First-principles data

Within DFT-LDA, the (11-20) surface of KBiSSe (R3m) (10.4 Å film) is found to have a conduction band minimum below the vacuum level of 3.41 eV.